compound, case, method, remark, result
two-atom system of uncharged He and Nb in free space, "lowest-lying state found, classical elastic scattering, repulsive part of the interaction, vs. relative kinetic energy", scalar-relativistic LDA, not checked against measurements, cross section for momentum transfer at an energy of 100 eV 1.61 Å²; cross section for momentum transfer at an energy of 300 eV 0.811 Å²; cross section for momentum transfer at an energy of 1000 eV 0.319 Å²; cross section for momentum transfer at an energy of 3000 eV 0.110 Å²
two-atom system of uncharged Cl and Ru in free space, "lowest-lying state found, classical elastic scattering, repulsive part of the interaction, vs. relative kinetic energy", scalar-relativistic Hartree-Fock, not checked against measurements, cross section for momentum transfer at an energy of 100 eV 3.82 Å²; cross section for momentum transfer at an energy of 300 eV 2.38 Å²; cross section for momentum transfer at an energy of 1000 eV 1.24 Å²; cross section for momentum transfer at an energy of 3000 eV 0.602 Å²
two-atom system of uncharged Au and Bi in free space, "lowest-lying state found, classical elastic scattering, repulsive part of the interaction, vs. relative kinetic energy", scalar-relativistic Hartree-Fock, not checked against measurements, cross section for momentum transfer at an energy of 100 eV 6.33 Å²; cross section for momentum transfer at an energy of 300 eV 4.23 Å²; cross section for momentum transfer at an energy of 1000 eV 2.49 Å²; cross section for momentum transfer at an energy of 3000 eV 1.43 Å²
an isolated pair of neutral Lu and Ir atoms, "lowest electronic state found, classical scattering by the repulsive part of the potential, by centre-of-mass energy", scalar-relativistic r2SCAN, not checked against measurements, cross section for momentum transfer at an energy of 100 eV 4.98 Å²; cross section for momentum transfer at an energy of 300 eV 3.44 Å²; cross section for momentum transfer at an energy of 1000 eV 2.12 Å²; cross section for momentum transfer at an energy of 3000 eV 1.26 Å²
an isolated pair of neutral Ti and Tl atoms, "lowest electronic state found, classical scattering by the repulsive part of the potential, by centre-of-mass energy", scalar-relativistic MP2, not checked against measurements, cross section for momentum transfer at an energy of 100 eV 4.81 Å²
two-atom system of uncharged Cl and Sc in free space, "lowest-lying state found, classical elastic scattering, repulsive part of the interaction, vs. relative kinetic energy", scalar-relativistic PBE0, not checked against measurements, cross section for momentum transfer at an energy of 100 eV 3.39 Å²; cross section for momentum transfer at an energy of 300 eV 1.97 Å²; cross section for momentum transfer at an energy of 1000 eV 0.909 Å²; cross section for momentum transfer at an energy of 3000 eV 0.399 Å²
two-atom system of uncharged Cd and Te in free space, "lowest-lying state found, classical elastic scattering, repulsive part of the interaction, vs. relative kinetic energy", scalar-relativistic MP2, not checked against measurements, cross section for momentum transfer at an energy of 100 eV 5.40 Å²
two-atom system of uncharged He and V in free space, "lowest-lying state found, classical elastic scattering, repulsive part of the interaction, vs. relative kinetic energy", scalar-relativistic PBE0, not checked against measurements, cross section for momentum transfer at an energy of 100 eV 1.23 Å²; cross section for momentum transfer at an energy of 300 eV 0.572 Å²; cross section for momentum transfer at an energy of 1000 eV 0.217 Å²; cross section for momentum transfer at an energy of 3000 eV 0.0698 Å²
two-atom system of uncharged Na and Ar in free space, "lowest-lying state found, classical elastic scattering, repulsive part of the interaction, vs. relative kinetic energy", scalar-relativistic LDA, not checked against measurements, cross section for momentum transfer at an energy of 100 eV 2.80 Å²; cross section for momentum transfer at an energy of 300 eV 1.44 Å²; cross section for momentum transfer at an energy of 1000 eV 0.666 Å²; cross section for momentum transfer at an energy of 3000 eV 0.266 Å²
two-atom system of uncharged Tc and Pt in free space, "lowest-lying state found, classical elastic scattering, repulsive part of the interaction, vs. relative kinetic energy", scalar-relativistic r2SCAN, not checked against measurements, cross section for momentum transfer at an energy of 100 eV 4.94 Å²; cross section for momentum transfer at an energy of 300 eV 3.35 Å²; cross section for momentum transfer at an energy of 1000 eV 2.01 Å²; cross section for momentum transfer at an energy of 3000 eV 1.13 Å²
two-atom system of uncharged Cu and La in free space, "lowest-lying state found, classical elastic scattering, repulsive part of the interaction, vs. relative kinetic energy", scalar-relativistic r2SCAN, not checked against measurements, cross section for momentum transfer at an energy of 100 eV 4.25 Å²; cross section for momentum transfer at an energy of 300 eV 2.76 Å²; cross section for momentum transfer at an energy of 1000 eV 1.58 Å²; cross section for momentum transfer at an energy of 3000 eV 0.845 Å²
two-atom system of uncharged Si and Sn in free space, "lowest-lying state found, classical elastic scattering, repulsive part of the interaction, vs. relative kinetic energy", scalar-relativistic ωB97M-V, not checked against measurements, cross section for momentum transfer at an energy of 100 eV 3.87 Å²; cross section for momentum transfer at an energy of 300 eV 2.35 Å²; cross section for momentum transfer at an energy of 1000 eV 1.23 Å²
an isolated pair of neutral Be and Fe atoms, "lowest electronic state found, classical scattering by the repulsive part of the potential, by centre-of-mass energy", scalar-relativistic PBE0, not checked against measurements, cross section for momentum transfer at an energy of 100 eV 1.63 Å²; cross section for momentum transfer at an energy of 300 eV 0.878 Å²; cross section for momentum transfer at an energy of 1000 eV 0.366 Å²; cross section for momentum transfer at an energy of 3000 eV 0.145 Å²
an isolated pair of neutral Pd and Au atoms, "lowest electronic state found, classical scattering by the repulsive part of the potential, by centre-of-mass energy", scalar-relativistic PBE0, not checked against measurements, cross section for momentum transfer at an energy of 100 eV 5.45 Å²; cross section for momentum transfer at an energy of 300 eV 3.57 Å²; cross section for momentum transfer at an energy of 1000 eV 2.08 Å²; cross section for momentum transfer at an energy of 3000 eV 1.18 Å²
two-atom system of uncharged N and Si in free space, "lowest-lying state found, classical elastic scattering, repulsive part of the interaction, vs. relative kinetic energy", scalar-relativistic r2SCAN, not checked against measurements; the basis may hold a barely bound electron too tightly, cross section for momentum transfer at an energy of 3000 eV 0.156 Å²
two-atom system of uncharged K and Y in free space, "lowest-lying state found, classical elastic scattering, repulsive part of the interaction, vs. relative kinetic energy", scalar-relativistic LDA, not checked against measurements, cross section for momentum transfer at an energy of 100 eV 4.33 Å²; cross section for momentum transfer at an energy of 300 eV 2.53 Å²; cross section for momentum transfer at an energy of 1000 eV 1.25 Å²; cross section for momentum transfer at an energy of 3000 eV 0.597 Å²
two-atom system of uncharged Sr and Pt in free space, "lowest-lying state found, classical elastic scattering, repulsive part of the interaction, vs. relative kinetic energy", scalar-relativistic r2SCAN, not checked against measurements, cross section for momentum transfer at an energy of 100 eV 4.97 Å²; cross section for momentum transfer at an energy of 300 eV 3.31 Å²; cross section for momentum transfer at an energy of 1000 eV 1.93 Å²; cross section for momentum transfer at an energy of 3000 eV 1.07 Å²
two-atom system of uncharged S and In in free space, "lowest-lying state found, classical elastic scattering, repulsive part of the interaction, vs. relative kinetic energy", scalar-relativistic r2SCAN, not checked against measurements, cross section for momentum transfer at an energy of 100 eV 3.99 Å²; cross section for momentum transfer at an energy of 300 eV 2.43 Å²; cross section for momentum transfer at an energy of 1000 eV 1.29 Å²
two-atom system of uncharged Sn and Cs in free space, "lowest-lying state found, classical elastic scattering, repulsive part of the interaction, vs. relative kinetic energy", scalar-relativistic Hartree-Fock, not checked against measurements, cross section for momentum transfer at an energy of 100 eV 6.26 Å²; cross section for momentum transfer at an energy of 300 eV 3.85 Å²; cross section for momentum transfer at an energy of 1000 eV 2.16 Å²; cross section for momentum transfer at an energy of 3000 eV 1.14 Å²
two-atom system of uncharged F and Sn in free space, "lowest-lying state found, classical elastic scattering, repulsive part of the interaction, vs. relative kinetic energy", scalar-relativistic LDA, not checked against measurements, cross section for momentum transfer at an energy of 100 eV 3.18 Å²; cross section for momentum transfer at an energy of 300 eV 1.90 Å²; cross section for momentum transfer at an energy of 1000 eV 0.941 Å²; cross section for momentum transfer at an energy of 3000 eV 0.437 Å²
two-atom system of uncharged Si and Ir in free space, "lowest-lying state found, classical elastic scattering, repulsive part of the interaction, vs. relative kinetic energy", scalar-relativistic ωB97M-V, not checked against measurements, cross section for momentum transfer at an energy of 100 eV 3.86 Å²; cross section for momentum transfer at an energy of 300 eV 2.45 Å²; cross section for momentum transfer at an energy of 1000 eV 1.29 Å²; cross section for momentum transfer at an energy of 3000 eV 0.656 Å²
"Sb–Sb pair (neutral atoms, isolated)", "lowest-lying state found, classical elastic scattering, repulsive part of the interaction, vs. relative kinetic energy", scalar-relativistic LDA, not checked against measurements, cross section for momentum transfer at an energy of 100 eV 5.58 Å²; cross section for momentum transfer at an energy of 300 eV 3.65 Å²; cross section for momentum transfer at an energy of 1000 eV 2.09 Å²; cross section for momentum transfer at an energy of 3000 eV 1.12 Å²
two-atom system of uncharged Mg and W in free space, "lowest-lying state found, classical elastic scattering, repulsive part of the interaction, vs. relative kinetic energy", scalar-relativistic MP2, not checked against measurements, cross section for momentum transfer at an energy of 100 eV 3.83 Å²
an isolated pair of neutral P and Mo atoms, "lowest electronic state found, classical scattering by the repulsive part of the potential, by centre-of-mass energy", scalar-relativistic CCSD(T), "not checked against measurements; less sure, as one determinant describes the pair poorly", cross section for momentum transfer at an energy of 100 eV 3.82 Å²; cross section for momentum transfer at an energy of 300 eV 2.32 Å²; cross section for momentum transfer at an energy of 1000 eV 1.14 Å²; cross section for momentum transfer at an energy of 3000 eV 0.549 Å²